Calculated properties

According to r²SCAN, Ga2IrZr (Cmcm) (ISPIN = 1) has a formation energy per atom of -0.8 eV/atom.

According to r²SCAN+rVV10, BiSr3O3I3 (P21/m) has a formation energy per atom of -2.2 eV/atom.

According to r²SCAN, OsNbO2(PO4)2 (P-1) has a formation energy per atom of -2.2 eV/atom.

According to PBE, NaGdS2 (R-3m) has a formation energy per atom of -1.9 eV/atom.

At the r²SCAN level, YCoB2 (Pnma) shows a formation energy per atom of -0.5 eV/atom.

According to PBE, EuSiN2 (P21/c) has a formation energy per atom of -1.1 eV/atom.

According to r²SCAN, PbAlPt2Li4 (I-42d) has a formation energy per atom of -0.6 eV/atom.

According to r²SCAN, GaIrLa (Pnma) has a formation energy per atom of -0.9 eV/atom.

According to r²SCAN, Be4LaNaN4 (I422) has a formation energy per atom of -1.1 eV/atom.

At the PBE level, ordered Ba0.5Sr0.5O (P63/mmc) shows a formation energy per atom of -2.6 eV/atom.

At the HSE06 level, BaSmCuS3 (Cmcm) shows a formation energy per atom of -1.9 eV/atom.

According to r²SCAN, IrNiCa2O6 (C2/m) has a formation energy per atom of -1.9 eV/atom.

According to PBE, EuLiH3 (Pm-3m) has a formation energy per atom of -0.5 eV/atom.

According to r²SCAN, Nb5CoAuGa (Fmmm) has a formation energy per atom of -0.2 eV/atom.

At the r²SCAN level, Al2PdRh (Fm-3m) shows a formation energy per atom of -1.0 eV/atom.

According to PBE, UMg3N4 (I4/mmm) has a formation energy per atom of -1.1 eV/atom.